DFT results

crystal	space group	case	theory	result
monoclinic SnGeSTe	Pm	-	TM	hole mass (harmonic mean over directions) 0.280 m_e
trigonal GaIn7Se4S4	P3m1	uniaxial [0001] strain of +1.5%	rev-vdW-DF2	hole mass (harmonic mean over directions) 0.228 m_e; energy relative to the unstrained cell 0.505 meV/atom; uniaxial stress, positive in tension 0.431 GPa